HSE06 gives the (110) surface of ScAg4 (I4/m) (13.8 Å film) a computed band gap of 0.00 eV.